Task: estimate the LAK on r2SCAN geometries result for an O atom (bonded to 1 Ga and 2 Zn; 3.49 Å from the defect) at an O vacancy (charge 0; the missing O was bonded to 1 In, 1 Ga and 1 Zn; nearest metals Ga at 1.7 Å, Zn at 1.9 Å, In at 2.4 Å, Zn at 3.0 Å and Zn at 3.5 Å) in amorphous In-Ga-Zn-O (In:Ga:Zn = 4:2:3) (remark: such values missed their lab check; a learned potential made the glass).
Answer: quadrupole coupling C_Q of ¹⁷O 3.11 MHz

Task: estimate the r²SCAN result for a complex of a H interstitial and a H interstitial in zinc-blende cadmium telluride in F-43m, No. 216 (charge 0, atom: Cd with 4 Te at 2.83 to 2.84 Å, 5.4 Å from the defect).
Answer: Bader charge of Cd (ground state) 0.60 e and change in the Bader charge of Cd (from the perfect crystal) 0.00 e

Task: estimate the LAK on r2SCAN geometries result for an In atom (bonded to 5 O at 2.07 to 2.17 Å) in amorphous In-Ga-Zn-O (In:Ga:Zn = 1:4:1) (no defects, quench #5) (remark: such values missed their lab check, which had only other elements; a learned potential made the glass).
Answer: quadrupole coupling C_Q of ¹¹⁵In -200 MHz

Task: estimate the r2SCAN+rVV10 result for the band of the rock of CH3 bonded to N (the 3rd highest in wavenumber of 3 such; 6 modes per cell) at the reacting site after the step O-H* + Hf(NMe2)4 → O-Hf(NMe2)3* + HNMe2 on β-Si3N4(0001) with 6.0 OH/nm² and 6.0 NH/nm² (1.5 nm² per periodic cell) (remark: such values missed their lab check in r2SCAN+rVV10; the product may have lower forms).
Answer: harmonic wavenumber of the band's lowest mode 1076 cm-1 and harmonic wavenumber of the band's highest mode 1099 cm-1

Task: estimate the r²SCAN result for a Ga atom (bonded to 4 O; 3.17 Å from the defect) at an O vacancy holding one H (charge -1; as H on metal; the missing O was bonded to 2 Ga and 1 Zn; nearest metals Ga at 1.4 Å, Ga at 2.1 Å, Zn at 2.6 Å, Ga at 2.9 Å and Ga at 3.1 Å) in amorphous In-Ga-Zn-O (In:Ga:Zn = 1:2:1) (remark: not checked against measurements; a learned potential made the glass; it may ionize in a larger cell; metals trap two of the electrons, and in HSE06 such forms are almost never as stable as charge +1; without the cell's charged background, about 0.2 eV higher per unit of positive charge; with the core hole its sign may differ).
Answer: initial-state Ga 1s binding-energy shift (relative to its element's mean in the defect-free film) -0.13 eV and initial-state Ga 1s binding-energy shift (relative to the same atom without the defect) -0.44 eV

Task: estimate the GGA-PBEsol result for grain boundary diffusion of F along the Σ5 (310)[001] symmetric tilt grain boundary in fcc Ir (remark: the same calculation in r2SCAN missed its lab check).
Answer: energy of the substitutional F above the most stable state of F there 0.03 eV, energy of the pair of substitutional F and a vacancy on Ir sites above the most stable state of F there 1.10 eV and energy of the interstitial F above the most stable state of F there 0.00 eV

Q: What does r2SCAN on HSE06 geometries give for a complex of a Na-for-Mg substitution and a B-for-Mg substitution in B1 magnesium oxide (charge +1, spin 1/2, about C1 symmetry, nucleus: Mg with 6 O at 2.02 to 2.12 Å, 2.11 Å from the atom with the most spin) (remark: the sign means little, as η is near 1)?
A: The quadrupole coupling eQVzz/h of ²⁵Mg is 1.84 MHz.

Task: estimate the r2SCAN+rVV10 result for the reaction O-BCl2* + H2O2 → O-BCl(OOH)* + HCl (co-reactant's ligand exchange; following O-H* + BCl3 → O-BCl2* + HCl; the grafted B is bonded to one O of the surface) on low-cristobalite SiO2(101) carrying 4.9 single (Q³) SiOH groups per 100 Å² (A_cell = 1.63 nm²).
Answer: highest occupied level of the slab (after the step, with any gaseous product gone, relative to vacuum) -7.32 eV, lowest unoccupied level of the slab (after the step, with any gaseous product gone, relative to vacuum) -1.81 eV and change in the cell's outward dipole (after the step, with any gaseous product gone, from the surface before the step) -0.07 e Å

Q: What does HSE give for Cd on Si's site in zinc-blende SiGe in F-43m (an ordered alloy, charge -1, spin 1/2, about Cs symmetry, nucleus: Cd with 4 Ge at 2.51 to 2.63 Å, part of the defect, 2.63 Å from the atom with the most spin) (remark: sensitive to the k-mesh; the isotropic part lacks core polarization)?
A: The isotropic ¹¹¹Cd hyperfine coupling a is 116 MHz and the axial ¹¹¹Cd hyperfine coupling b (A∥ = a + 2b) is -60.1 MHz.

Task: estimate the r2SCAN+rVV10 result for Pca2₁ Hf0.5Zr0.5O2 with Y on 12.5% and Mo on 6.25% of the cation sites (stress-free, single Hf13Zr13Y4Mo2O64 special quasirandom structure, collective polarization reversal through the Pbcm intermediate with oxygen crossing the cation planes) (remark: not checked against measurements).
Answer: switching barrier 166.0 meV per formula unit, energy of the reversed state relative to the start, with the dopants left in place 4.4 meV per formula unit and spontaneous polarization (half the charge switched along c) 71.4 μC/cm²

Q: What does HSE06 (relaxed in HSE06) give for interstitial oxygen in amorphous gallium zinc oxide (Ga:Zn = 1:2) (site that relaxes to a peroxide ion in charge state 0, with one O bonded to two Ga at 1.94 and 1.94 Å and the second O to two Zn at 2.05 and 2.06 Å, E_F = E_CBM, μ referenced to ½O2) (remark: a learned potential made the glass; not checked against measurements, and a related check on crystals missed; one site in one model)?
A: The formation energy (charge 0) is 1.04 eV and the formation energy (charge -1) is -0.45 eV.

Task: estimate the r2SCAN with half a core hole result for an O atom (neighbours Ga at 1.92 Å (which has 5 O), Zn at 1.98 Å (5 O), Zn at 1.98 Å (4 O), Ga at 2.14 Å (4 O); 2.7 Å from the defect) at an O vacancy (charge 0; the missing O was bonded to 1 In, 1 Ga and 2 Zn; nearest metals Ga at 1.7 Å, In at 1.9 Å, Zn at 2.0 Å, Zn at 2.6 Å and Ga at 2.8 Å) in amorphous In-Ga-Zn-O (In:Ga:Zn = 2:1:3) (smeared by 1 eV, energy axis anchored to the peak position measured for ZnO) (remark: not checked against measurements; a learned potential made the glass; it may ionize in a larger cell).
Answer: peak cross-section of the O K-edge absorption (1st of 3 peaks) 0.94 Mb, peak cross-section of the O K-edge absorption (2nd of 3 peaks) 0.91 Mb and peak cross-section of the O K-edge absorption (3rd of 3 peaks) 1.05 Mb

Task: estimate the r2SCAN+rVV10 result for the band of the scissor of CH2 bonded to C and three Mo (one mode per cell) at the reacting site before the step Et* → CH2=CH2* + H* (earlier: Et is adsorbed alone) on bare molybdenum (110) substrate (1.1 nm² per periodic cell) (remark: not checked against measurements).
Answer: infrared intensity (per cell, field normal to the surface) 1.1 km/mol

Task: estimate the r²SCAN result for a Cl interstitial in vanadium nitride (VN) in P-6m2, No. 187 (ground-state site, kick-out geometry with Cl on the N site, Cl neighbors: 6 V and 9 N, matrix N shifted off-lattice).
Answer: shortest Cl-V distance 2.20 Å, shortest Cl-N distance 2.68 Å and distance of Cl from the nearest ideal N site (a vacated one) 0.03 Å

Task: estimate the GGA-PBEsol result for the band of the bend of SiH bonded to Ge and two Si (mixed with the bend of SiH bonded to three Si; 3 modes per cell) beside the reacting site before the step SiH2Cl2(g) → SiHCl2* + H* (at two bonded surface atoms (bare Ge and bare Ge)) on otherwise H-covered Si(110) (1.3 nm² cell).
Answer: harmonic wavenumber (intensity-weighted mean) 590 cm-1

Task: estimate the RPBE result for Co in P63/mmc (in hydrostatic tension) (remark: past the first instability in PBEsol).
Answer: hydrostatic tensile stress (at 20% mean linear strain) 26.8 GPa

Q: What does HSE give for a complex of a Sr-for-La substitution and a Si-for-La substitution in A-type lanthanum oxide (charge +1, spin 1/2, about C1 symmetry, nucleus: La with 7 O at 2.33 to 2.69 Å, 2.61 Å from the atom with the most spin) (remark: a lower, rearranged state exists; the isotropic part lacks core polarization)?
A: The principal ¹³⁹La hyperfine value (smallest in size) is -19.5 MHz, the principal ¹³⁹La hyperfine value (middle in size) is -19.6 MHz and the principal ¹³⁹La hyperfine value (largest in size) is 72.0 MHz.

Task: estimate the PBEsol on r2SCAN+rVV10 geometries result for a free-standing (100) slab of polar orthorhombic (Pca21) ZrO2 with 6 cation layers (polar c axis, coverage of 1 HF per 26 Å² on each face) (remark: not checked against measurements; the bare film is only metastable).
Answer: energy change from the bare film (per HF taken up, negative if favorable) -2.244 eV

Task: estimate the r2SCAN with HSE06 band edges result for a Cr interstitial in orthorhombic strontium bismuth tantalate in Cmc21, No. 36 (remark: a lower state may be missing; less sure for a partly filled d or f shell; an unsure finite-size correction; the host's gap is unsure).
Answer: transition level above valence band (+6/+5) 1.12 eV and transition level below conduction band (+6/+5) 2.65 eV

Q: What does rev-vdW-DF2 with spin-orbit coupling give for a bilayer of WSiGeN4 (N-Si-N-W-N-Ge-N from the bottom) in AbBcBbA CaAbAaC stacking (sites lettered from the bottom, anions in capitals) (remark: not checked against measurements)?
A: The valence band maximum relative to the vacuum above (at 0.03 of the way from Γ to K) is -5.730 eV, the share of the valence band maximum on layer 1 from the bottom is 2 %, the share of the valence band maximum on layer 2 from the bottom is 98 %, the conduction band minimum relative to the vacuum above (at K) is -4.738 eV, the share of the conduction band minimum on layer 1 from the bottom is 100 % and the share of the conduction band minimum on layer 2 from the bottom is 0.00 %.

Task: estimate the HSE06 on r2SCAN geometries result for an added Ti atom in a-SiN:H (H content 20 at.%) (charge +3, Fermi level at the gap centre, ⟨lowest-energy site⟩ averaged over the simulation cells) (remark: not checked against measurements; the glass is a bond-switching model).
Answer: solution energy (against a free Ti atom) -2.50 eV

Task: estimate the HSE result for an N vacancy complexed with added hydrogen near the interface of a Si2N2O film with its Si(001) substrate (0.2 Å deep in Si, measured from interface 1) (remark: one site in one model; the defect moves or rebonds away from this site; includes a wider rearrangement of the stack; not checked against measurements).
Answer: passivation reaction energy (negative if exothermic) exchanging atoms with H2 molecules (Fermi level at mid-gap of Si) -0.74 eV

Task: estimate the r2SCAN+rVV10//rev-vdW-DF2 result for Al(MeCp)Cl2 adsorbed on Al-terminated D023-ZrAl3(110) (remark: the same calculation in rev-vdW-DF2 missed its lab check).
Answer: adsorption energy (negative if bound) -2.36 eV and formation energy (against Al(s), CH4(g), HCl(g) and H2(g)) 2.38 eV

Q: What does r²SCAN give for a complex of an O-for-C substitution and a Mg-for-Si substitution in 4H-silicon carbide (ground-state structure at each charge state q) (remark: not checked against measurements)?
A: The lowest principal value of the elastic dipole (positive if it expands the crystal) (charge 0) is 3.9 eV, the middle principal value of the elastic dipole (positive if it expands the crystal) (charge 0) is 6.6 eV and the highest principal value of the elastic dipole (positive if it expands the crystal) (charge 0) is 7.5 eV.

Q: What does r²SCAN give for an O atom (bonded to 2 In and 1 Ga; to 2 In, 1 Ga and 1 Zn without the defect; 1.91 Å from the defect) at an O vacancy (charge +2; the missing O was bonded to 2 In and 2 Ga; nearest metals In at 2.2 Å, Ga at 2.3 Å, Ga at 2.4 Å, In at 2.7 Å and Ga at 3.3 Å) in amorphous InGaZnO4 (remark: not checked against measurements; a learned potential made the glass; without the cell's charged background, about 0.2 eV higher per unit of positive charge; with the core hole its sign may differ)?
A: The initial-state O 1s binding-energy shift (relative to its element's mean in the defect-free film) is 0.28 eV and the initial-state O 1s binding-energy shift (relative to the same atom without the defect) is 0.35 eV.

Q: What does B3LYP-D4/C-PCM give for the transition state in the aqueous cleavage of the Si-Si bond of SiH(SiH3)2-SiH3 (a cluster model of silicon) by water (2 further explicit waters, in pure water, direct path with no adduct; at this point: Si-O forms, Si-Si breaks and H transfer)?
A: The Si-Si distance (bond to the leaving group) is 3.132 Å, the magnitude of the imaginary frequency is 73 cm-1, the Si-O distance (forming bond) is 1.715 Å and the angle between the forming bond and the bond to the leaving group is 79 degrees.

Task: estimate the HSE result for substitutional defect Fe_Zr in an unsupported 1T-ZrS2 sheet one monolayer thick (remark: such sites, shapes and spins missed their lab check).
Answer: net spin moment (charge 0) 4 μB, distance from the Fe atom to its nearest neighbour, S (charge 0) 2.37 Å, Bader charge of the Fe atom (charge 0) 1.35 e, net spin moment (charge -1) 5 μB, distance from the Fe atom to its nearest neighbour, S (charge -1) 2.50 Å and Bader charge of the Fe atom (charge -1) 1.43 e

Q: What does LC-ωPBE-D3(BJ)/SMD//B3LYP-D4 give for wet etching of the Si-N bond in SiF2-NH of the ring cluster SiF2NH(SiH2NH)3 (silicon nitride model) by HF and H3O⁺ (associative reaction path, 1 M etchant as a preformed complex, 3 added explicit waters) (remark: this method missed its lab check)?
A: The Gibbs energy of the reactant complex relative to the separated reactants (25 °C) is 16.6 kJ/mol, the Gibbs energy of the first transition state relative to the separated reactants (Si-F forms and 2 H transfers, 25 °C) is 33.6 kJ/mol, the Gibbs energy of the first intermediate relative to the separated reactants (adduct, 25 °C) is -1.4 kJ/mol, the Gibbs energy of the second intermediate relative to the separated reactants (adduct, 25 °C) is -21.5 kJ/mol and the Gibbs energy of the product complex relative to the separated reactants (25 °C) is -77.8 kJ/mol.

Q: What does ωB97M-V/C-PCM//B3LYP-D4 give for F⁻ attack on a Si(OH)F2-OSiH3 cluster representing SiO2 with Si–O bond rupture in aqueous medium (4 additional explicit water molecules, 1 M etchant, associative mechanism) (remark: this method missed its lab check)?
A: The Gibbs energy of the reactant complex relative to the separated reactants (25 °C) is 7.1 kJ/mol, the Gibbs energy of the first intermediate relative to the separated reactants (adduct, 25 °C) is -21.3 kJ/mol, the Gibbs energy of the second transition state relative to the separated reactants (Si-O forms, 25 °C) is 5.3 kJ/mol, the Gibbs energy of the second intermediate relative to the separated reactants (adduct, 25 °C) is 3.8 kJ/mol, the Gibbs energy of the third transition state relative to the separated reactants (2 H transfers, 25 °C) is 41.6 kJ/mol and the Gibbs energy of the third intermediate relative to the separated reactants (adduct, 25 °C) is 42.1 kJ/mol.

Task: estimate the HSE06-D3(BJ) on r2SCAN+rVV10 geometries result for one HCl molecule on free-standing graphene with a hexavacancy formed by removing one six-membered ring (remark: r2SCAN+rVV10 missed its lab check on the few such cases measured; one such state, which may not be the lowest).
Answer: energy relative to the free gas (dissociated and chemisorbed) -4.52 eV

Task: estimate the r²SCAN result for substitutional W at the Σ5(210)[001] symmetric tilt grain boundary in fcc Cu (coverage of 1 W per 0.14 nm² of grain boundary, loaded in tension perpendicular to the boundary at 0 K without Poisson contraction, 30-site bicrystal supercell with a smallest lateral dimension of 3.6 Å and boundaries separated by 12 Å, strain referenced to the pristine bicrystal's length) (remark: not fully relaxed).
Answer: radius of the largest void, to the nearest nucleus (at 27% strain) 2.9 Å and largest lateral slip between neighbouring atoms (at 27% strain) 0.1 Å

Task: estimate the RPBE//r2SCAN+rVV10 result for the reaction 1/2 F2(g) → F(surface) on initially bare Au(100), after adsorbing 3.0 F per nm² (1.34 nm² cell) (remark: r2SCAN+rVV10 missed its lab check).
Answer: mean reaction energy (from zero up to this coverage) -1.68 eV and mean reaction energy (from 0.7 per nm² up to this coverage) -1.70 eV